Computed values

Task: estimate the r2SCAN+rVV10 result for TiAsTe₄ (C2/m, monoclinic).
Answer: stiffness matrix element C46 -5.3 GPa

Q: What does DFT (r2SCAN) give for Nb₃Ni₅Sb₅ (C2, monoclinic)?
A: The stiffness matrix element C44 is 71.0 GPa, the stiffness matrix element C55 is 58.5 GPa, the stiffness matrix element C66 is 67.1 GPa, the stiffness matrix element C15 is 8.5 GPa, the stiffness matrix element C25 is 2.4 GPa and the stiffness matrix element C35 is 0.6 GPa.

Q: What does DFT (r2SCAN) give for Ba₅Pb₃ (I4/mcm, tetragonal)?
A: The stiffness matrix element C11 is 42.6 GPa, the stiffness matrix element C12 is 13.2 GPa, the stiffness matrix element C13 is 13.7 GPa, the stiffness matrix element C33 is 27.1 GPa, the stiffness matrix element C44 is 14.1 GPa and the stiffness matrix element C66 is 17.8 GPa.

Task: estimate the DFT (r2SCAN) result for ScPdCuGa (F-43m).
Answer: stiffness matrix element C11 151 GPa, stiffness matrix element C12 117 GPa and stiffness matrix element C44 38.2 GPa

Task: estimate the r2SCAN+rVV10 result for C24H28B2N16O2Sr (P-1).
Answer: stiffness matrix element C44 7.6 GPa, stiffness matrix element C55 7.1 GPa, stiffness matrix element C66 8.5 GPa, stiffness matrix element C14 -3.5 GPa, stiffness matrix element C15 0.3 GPa and stiffness matrix element C16 3.3 GPa

Q: What does DFT (r2SCAN) give for Ca₄Ag₂AuIn (R3̄m, rhombohedral)?
A: The stiffness matrix element C11 is 75.1 GPa, the stiffness matrix element C12 is 31.9 GPa, the stiffness matrix element C13 is 24.8 GPa, the stiffness matrix element C33 is 86.9 GPa, the stiffness matrix element C44 is 20.2 GPa and the stiffness matrix element C14 is -3.9 GPa.

Task: estimate the DFT (r2SCAN) result for Sr2Ag4InSn3 (P-4m2).
Answer: stiffness matrix element C11 83.6 GPa, stiffness matrix element C12 31.1 GPa, stiffness matrix element C13 50.7 GPa, stiffness matrix element C33 84.7 GPa, stiffness matrix element C44 19.2 GPa and stiffness matrix element C66 20.7 GPa

Q: What does DFT (r2SCAN) give for Sc₂MgSnN (P4/mmm, tetragonal)?
A: The stiffness matrix element C11 is 218 GPa, the stiffness matrix element C12 is 58.7 GPa, the stiffness matrix element C13 is 60.0 GPa, the stiffness matrix element C33 is 161 GPa, the stiffness matrix element C44 is 90.6 GPa and the stiffness matrix element C66 is 74.1 GPa.

Q: What does DFT (r2SCAN) give for Y₄Hf₃O₁₂ (P1̄, triclinic)?
A: The stiffness matrix element C45 is -1.9 GPa, the stiffness matrix element C46 is 3.4 GPa and the stiffness matrix element C56 is 6.7 GPa.

Task: estimate the DFT (r2SCAN) result for Ca₂TiPt₄Ga₃ (P4̄m2, tetragonal).
Answer: stiffness matrix element C11 142 GPa, stiffness matrix element C12 105 GPa, stiffness matrix element C13 102 GPa, stiffness matrix element C33 195 GPa, stiffness matrix element C44 44.8 GPa and stiffness matrix element C66 58.8 GPa

Task: estimate the r2SCAN+rVV10 result for C₄H₈Cl₂CoO₂ (C2/c, monoclinic).
Answer: stiffness matrix element C46 5.8 GPa

Q: What does r2SCAN+rVV10 give for C₁₂H₁₈N₄ (P2₁/c, monoclinic)?
A: The stiffness matrix element C44 is 6.7 GPa, the stiffness matrix element C55 is 4.5 GPa, the stiffness matrix element C66 is 8.7 GPa, the stiffness matrix element C15 is -0.1 GPa, the stiffness matrix element C25 is -3.4 GPa and the stiffness matrix element C35 is -0.5 GPa.

Q: What does r2SCAN+U give for MnInF4 (P-1)?
A: The stiffness matrix element C24 is -0.2 GPa, the stiffness matrix element C25 is -8.5 GPa, the stiffness matrix element C26 is -1.2 GPa, the stiffness matrix element C34 is -24.0 GPa, the stiffness matrix element C35 is 13.4 GPa and the stiffness matrix element C36 is 5.8 GPa.

Q: What does r2SCAN+rVV10 give for YScC (C2/m, monoclinic)?
A: The stiffness matrix element C44 is 65.7 GPa, the stiffness matrix element C55 is 29.1 GPa, the stiffness matrix element C66 is 23.6 GPa, the stiffness matrix element C15 is 13.9 GPa, the stiffness matrix element C25 is -0.2 GPa and the stiffness matrix element C35 is -30.8 GPa.

Q: What does DFT (r2SCAN) give for CuSbS (Pmn2₁, orthorhombic)?
A: The stiffness matrix element C11 is 94.9 GPa, the stiffness matrix element C12 is 59.3 GPa, the stiffness matrix element C13 is 61.5 GPa, the stiffness matrix element C22 is 128 GPa, the stiffness matrix element C23 is 71.6 GPa and the stiffness matrix element C33 is 98.8 GPa.

Q: What does r2SCAN+rVV10 give for C₂₆H₂₄MnN₆O₂S₂ (P1̄, triclinic)?
A: The stiffness matrix element C44 is 11.4 GPa, the stiffness matrix element C55 is 7.0 GPa, the stiffness matrix element C66 is 6.4 GPa, the stiffness matrix element C14 is 0.6 GPa, the stiffness matrix element C15 is 0.7 GPa and the stiffness matrix element C16 is 1.1 GPa.

Task: estimate the r2SCAN+rVV10 result for K₂PuCl₆ (P1̄, triclinic).
Answer: stiffness matrix element C11 25.5 GPa, stiffness matrix element C12 9.0 GPa, stiffness matrix element C13 11.0 GPa, stiffness matrix element C22 23.1 GPa, stiffness matrix element C23 10.8 GPa and stiffness matrix element C33 22.2 GPa

Q: What does r2SCAN+U give for II-Ni₄Nb₂O₉?
A: The stiffness matrix element C11 is 259 GPa, the stiffness matrix element C12 is 126 GPa, the stiffness matrix element C13 is 128 GPa, the stiffness matrix element C22 is 298 GPa, the stiffness matrix element C23 is 133 GPa and the stiffness matrix element C33 is 296 GPa.

Q: What does DFT (r2SCAN) give for parkerite-type Rh₃Bi₂Se₂?
A: The stiffness matrix element C11 is 137 GPa, the stiffness matrix element C12 is 59.3 GPa, the stiffness matrix element C13 is 35.7 GPa, the stiffness matrix element C22 is 108 GPa, the stiffness matrix element C23 is 33.0 GPa and the stiffness matrix element C33 is 51.3 GPa.

Task: estimate the DFT (r2SCAN) result for ScZrGa4 (Immm).
Answer: stiffness matrix element C44 82.8 GPa, stiffness matrix element C55 66.6 GPa and stiffness matrix element C66 83.6 GPa

Q: What does r2SCAN+rVV10 give for ScInS₃ (Cmc2₁, orthorhombic)?
A: The stiffness matrix element C11 is 105 GPa, the stiffness matrix element C12 is 19.8 GPa, the stiffness matrix element C13 is 36.5 GPa, the stiffness matrix element C22 is 42.6 GPa, the stiffness matrix element C23 is 15.1 GPa and the stiffness matrix element C33 is 121 GPa.

Q: What does DFT (r2SCAN) give for Sc2Zr3Ni2 (C2/m)?
A: The stiffness matrix element C44 is 38.8 GPa, the stiffness matrix element C55 is 31.0 GPa, the stiffness matrix element C66 is 44.4 GPa, the stiffness matrix element C15 is -0.2 GPa, the stiffness matrix element C25 is -3.0 GPa and the stiffness matrix element C35 is -2.7 GPa.

Q: What does DFT (r2SCAN) give for Mg₆Ag₅In (Immm, orthorhombic)?
A: The stiffness matrix element C11 is 123 GPa, the stiffness matrix element C12 is 60.8 GPa, the stiffness matrix element C13 is 15.9 GPa, the stiffness matrix element C22 is 75.3 GPa, the stiffness matrix element C23 is 61.4 GPa and the stiffness matrix element C33 is 121 GPa.

Q: What does DFT (r2SCAN) give for filled beta-Mn-type Mo₃Pt₂N?
A: The stiffness matrix element C11 is 498 GPa, the stiffness matrix element C12 is 229 GPa and the stiffness matrix element C44 is 145 GPa.